Crystal; Symmetry; System; Theory; Remark; Result
clean Cu(111); -; "surface Cu atom (bonded to 6 Cu, and to 2 O of the adsorbate; 1.0 Å above the adsorbate-free surface's top heavy atom) beside the adsorbed product of the step O2 → O* + O* (O2 dissociates at its O-O bond), at a coverage of 1.14/nm²"; r²SCAN+rVV10; the product may have lower forms; "shortest Cu-Cu bond distance 2.70 Å; longest Cu–Cu bond 2.80 Å; minimum substrate–adsorbate bond length d(Cu–O) 1.80 Å; maximum Cu–O bond distance to the adsorbate 1.81 Å"
initially bare Rh(100), after adsorbing 0.9 H per nm²; -; removal of one surface atom as Rh(g), 1.15 nm² cell; rev-vdW-DF2//r²SCAN+rVV10; "not checked against measurements; an upper bound"; lowest-energy removal cost among the sites examined, any ligands taken off the surface 6.77 eV
Nb(CH3)3Cl2* → Nb(CH2)(CH3)2Cl2* + H* step on Si-terminated NbSi2(10-12) at a CH3 precoverage of 6.5 nm⁻²; -; surface cell area 1.53 nm²; r²SCAN+rVV10//rev-vdW-DF2; "the same calculation in rev-vdW-DF2 missed its lab check on clean surfaces' barriers; the barrier may be far too high, as the path may not begin at the reactant's lowest pose; the saddle has no imaginary mode on a rigid slab; the surface itself rearranges; the layer rearranges into a higher form than its reference, and a lower one may exist; may include a further rebuilding of the surface; it binds differently on the clean surface"; TS energy shift, covered minus clean surface, gas-referenced 1.77 eV
surface reaction Ni(tmeda)Cl2(a) + Al(a) → Ni(tmeda)Cl(a) + AlCl(a) on a Ni(111) slab; -; tmeda: tetramethylethylenediamine; r²SCAN+rVV10//rev-vdW-DF2; this method puts whole depositions too far uphill; ΔE of reaction with adsorbates at infinite separation -1.54 eV
pristine MgO(100); -; ordered monolayer of the alcohol C10H5F17O (R-OH → RO* + H*, R = 1H,1H,2H,2H-perfluorodecyl, H* on a surface anion); r²SCAN+rVV10 on rev-vdW-DF2 geometries; "not checked against measurements; a small difference, which magnifies errors; at one density or more, protons moved, so the layer isn't quite the equation's product"; "ΔE per added molecule (2.84 → 3.25 molecules/nm², ΔE < 0 favorable) -3.3 eV; ΔE per added molecule (3.25 → 3.79 molecules/nm², ΔE < 0 favorable) -0.9 eV"
hexagonal wurtzite Al0.67Sc0.33N(0001) slab between the Ti-terminated (111) surfaces of two TiN electrodes shorted together; -; 8 cation planes thick, ordered alloy with zigzag chains of the rarer cation, rock-salt TiN strained to fit the film, single domain, with Al in place of the metal of the electrode's first plane at its top interface; TASK on r²SCAN+rVV10 geometries; "not checked against measurements; the electrode is strained by up to 5.6%; an interface reacted"; shift in the average of the top and bottom electron barriers on switching the polarization from down to up 0.02 eV
clean (010) face of orthorhombic NiSi (Pnma, shortest axis b); -; "surface Si atom (bonded to 4 Ni and Si, and to Cl of the adsorbate; level with the adsorbate-free surface's top heavy atom; one of 2 alike) beside intact adsorbed InCl3, at a coverage of 0.89/nm²"; RPBE ΔSCF on r²SCAN+rVV10 geometries; "its lab check passed, but had no case like this; the thin slab distorts; the surface is metastable, as it has a lower form; partly dissociated, with a bond stretched by over 18%; at best metastable, as a reacted form is lower"; "Si 2p3/2 binding energy (referenced to the Fermi level, calibrated to one measured line) 99.95 eV; Si 2p3/2 CLS relative to the substrate component 0.28 eV"
amorphous InGaZnO4; -; "In atom (with a share of the trapped electrons; neighbours O at 2.13, 2.26, 2.32, 2.33 and 2.60 Å; nearest metal In at 2.93 Å; 2.01 Å from the defect) at an O vacancy with one H 4.2 Å away (charge -1; as H on metal; the missing O was bonded to 2 In, 1 Ga and 1 Zn; the metals nearest to the vacant site are In at 1.6 Å, In at 2.0 Å, Zn at 2.2 Å, Ga at 3.3 Å and Ga at 3.4 Å)"; LAK ΔSCF on r²SCAN geometries; "not checked against measurements; a learned potential made the glass; metals trap two of the electrons, and in HSE06 such forms are almost never as stable as charge +1; without the cell's charged background, about 0.2 eV higher per unit of positive charge"; indium 3d core-level binding energy minus its mean value in the film without defects -0.57 eV
t-phase Hf0.5Zr0.5O2 (P42/nmc) with 6.25% Lu (cation-site basis) and 1.56% compensating O vacancies (O-site basis); -; film constrained in plane to the (001) net of the polar phase, biaxially strained by 0%, own lowest-energy orientation, alloy modeled by one Hf15Zr15Lu2O63 SQS; r²SCAN+rVV10; "this method missed its lab check; the tetragonal cell is distorted, and is tetragonal only on average"; ΔE relative to the polar Pca2_1 film 33.0 meV per formula unit
hydroxylated monoclinic HfO2(-111), with 2.3 terminal OH and 2.3 bridging OH per nm²; -; "reaction O-AlMe2* + H2O → O-AlMe(OH)* + CH4 (co-reactant's ligand exchange; following O-H* + AlMe3 → O-AlMe2* + CH4; the grafted Al is bonded to one O and one OH of the surface), 1.31 nm² cell"; r²SCAN+rVV10; -; "change in zero-point energy from the adsorbed initial state to the transition state -0.11 eV; ZPE correction to the TS energy (relative to separated reactants) 0.01 eV; change in zero-point energy upon adsorption, before any reaction 0.12 eV; zero-point contribution to the reaction energy, with reactants and products each at infinite separation 0.08 eV"
sublimation 1/2 Ti2(C7H12N3)4(NtBu)2(s) → TiC18H33N7(g) (C7H12N3 has SMILES C1CN=C2[N-]CCCN2C1); -; orthorhombic molecular crystal in Pbca with 4 formula units in the unit cell; rev-vdW-DF2; "this method missed its lab check on differences between like compounds; this functional's sublimation energies depend on the pseudopotentials"; "static energy of sublimation ΔE_sub, phonons and molecular vibrations excluded 203.4 kJ/mol; estimated sublimation enthalpy ΔH_sub at 298 K (static ΔE_sub − 2RT) 198.4 kJ/mol"
2×2 In adatom structure of clean InN(0001); -; neutral Sb atom on N's site, 1.30 nm² surface cell; r²SCAN+rVV10; "includes a rearrangement of the surface; its electronic state is in doubt"; Bader partial charge on antimony in the 2nd atomic layer -0.55 e
interstitial P in amorphous Ta4N; -; inserted into the largest voids, then relaxed, average over sites; RPBE on r²SCAN geometries; "the same calculation in r2SCAN missed its lab check; a learned potential made the glass; single hops understate the barrier to diffusion"; "minimum single-hop barrier 2.03 eV; solution energy at the transition state of the lowest-barrier hop (bulk P reference) -0.17 eV"
reaction Cu(hfac)2(g) + Al(CH3CH(CH2)CH3)3(g) → CuAl(s) + 2 Hhfac(g) + 1/2 CH3CH(CH3)CH3(g) + 5/2 CH3C(CH2)CH3(g); -; Hhfac: hexafluoroacetylacetone (enol), hfac: hexafluoroacetylacetonate; optB88-vdW//rev-vdW-DF2; this method missed its lab check, putting depositions too far uphill; "electronic contribution to the reaction energy 0.24 eV; ΔG_rxn (200 °C, each gas at 1 bar) -2.31 eV; ΔG_rxn (300 °C, each gas at 1 bar) -2.81 eV; ΔG_rxn (400 °C, each gas at 1 bar) -3.29 eV"
Si (Fd-3m) with Mn on 3.12% of the Si sites (1.5×10²¹ cm⁻³); -; periodic array of neutral dopants, at the undoped r2SCAN lattice, no spin-orbit coupling; LAK on r²SCAN geometries; "not checked against measurements; its carriers are neither clearly free nor bound"; "ΔE_CBM (doped minus undoped, host cores aligned) 0.093 eV; CBM spectral weight 76 %; Mn contribution to the conduction band minimum 20 %; Ec(minority spin) − Ec(majority spin) -0.244 eV"
zinc-blende GaP; F-43m; Ru on Ga's site, charge -1, spin 1, about C3v symmetry, nucleus: P with 1 Ru at 2.27 Å and 3 Ga at 2.36 to 2.37 Å, 2.27 Å from the atom with the most spin; r²SCAN on HSE06 geometries; "the ground state is unsure; the isotropic part lacks core polarization"; "³¹P isotropic hyperfine interaction a_iso -32.2 MHz; anisotropic part of the ³¹P hyperfine tensor, (A∥ − a_iso)/2 -3.47 MHz"
clean W(110); -; Zn atom (bonded to 4 W of the surface) of the adsorbed product of the step ZnEt* → Zn* + Et* (earlier: ZnEt2 dissociates at its bond to Et), at a coverage of 0.88/nm²; RPBE ΔSCF on r²SCAN+rVV10 geometries; "its lab check passed, but had no case like this; its calibration, in a metal, may not carry over; the product may have lower forms"; Zn 2p3/2 binding energy (referenced to the Fermi level, calibrated to one measured line) 1021.11 eV
amorphous In-Ga-Zn-O (In:Ga:Zn = 1:4:1); -; "Ga atom (bonded to 4 O; 2.54 Å from the defect) at interstitial H (charge -1; as a hydroxyl; nearest metals Ga at 2.5 Å, Zn at 2.5 Å, Ga at 2.5 Å, Ga at 2.5 Å and Ga at 2.7 Å)"; DFT (r2SCAN); "such values missed their lab check; a learned potential made the glass; metals trap two of the electrons, and in HSE06 such forms are almost never as stable as charge +1; includes a lasting rearrangement of the glass"; "quadrupole interaction constant C_Q of the ⁷¹Ga nucleus 14.0 MHz; η (EFG) 0.82"
V_O defect in the interface region of Si2N2O on Si(001); -; a-Si2N2O side, 1.8 Å from interface 2, site with 2 Si nearest neighbors; DFT (r2SCAN); "one site in one model; the defect moves or rebonds away from this site; its rebonding leaves an atom further out short of a bond; the same calculation in HSE06 missed its lab check"; effective correlation energy U_eff at charge state +1 1.57 eV
Sb-doped MgZnO2 (Pmc2₁) with 3.12% of the Mg sites replaced by Sb (6.6×10²⁰ cm⁻³); -; ordered-alloy model without spin-orbit coupling, periodic arrangement of neutral dopant atoms, undoped bulk r2SCAN cell dimensions; DFT (r2SCAN); not checked against measurements; Fermi energy measured from the bottom of the conduction band 0.600 eV
bare (0001) β-Si3N4; -; "C atom (bonded to H and 2 C; C-C 1.36 to 1.45 Å; 3.1 Å above the adsorbate-free surface's top heavy atom) of adsorbed MgCp2 (with a ligand detached from its metal), at a coverage of 0.67/nm²"; r²SCAN on r²SCAN+rVV10 geometries; "the surface is metastable, as it has a lower form; partly dissociated, with a bond stretched by over 18%; at best metastable, as a reacted form is lower; less sure, as electrons probably drifted into a level that the hole pulls down"; "QTAIM charge of C in the presence of the core hole, including the hole's charge -1.27 e; ΔN_Bader of the adsorbate (core-hole state minus ground state, overestimates charge transfer) 0.27"
interstitial Ag in amorphous Zr2Al2O7; -; mean of per-cell minimum-energy sites; DFT (r2SCAN); "not checked against measurements; a learned potential made the glass; charge or spin leaves the guest in some cells"; (-1/+1) defect level above the top of the valence band 3.35 eV
orthorhombic (Pca2_1) Hf0.5Zr0.5O2(001) ferroelectric capacitor with Ti-terminated TiN(111) electrodes at zero bias; -; NaCl-type TiN strained onto a cation-ordered film of 8 cation planes, sharp-interface monodomain model, polarization relative to the cubic CaF₂-type structure; PBEsol with a finer k-mesh on r²SCAN+rVV10 geometries; "the same calculation in HSE06 missed its lab check; the film became distorted at an interface"; "electron injection barrier at the electrode from which the polarization points away 0.77 eV; conduction-band offset from the electrode Fermi level (P toward the interface) 0.32 eV"
gas-phase ligand-exchange reaction WH2(O)Cl2 + SiH4 → WH3(O)Cl + SiH3Cl; -; -; transition-state theory with Eckart tunneling on CCSD(T)//ωB97X-D3(BJ) (ωB97X-V for some structures); "not checked against measurements; its basis overbinds saddles with such heavy atoms, so the barrier is probably too low"; "log10 of the high-pressure-limit rate constant (cm³ molecule⁻¹ s⁻¹) at 100 °C -24.4; log10 of the high-pressure-limit rate constant (cm³ molecule⁻¹ s⁻¹) at 200 °C -22.1; log10 of the high-pressure-limit rate constant (cm³ molecule⁻¹ s⁻¹) at 300 °C -20.5; log10 of the high-pressure-limit rate constant (cm³ molecule⁻¹ s⁻¹) at 400 °C -19.5"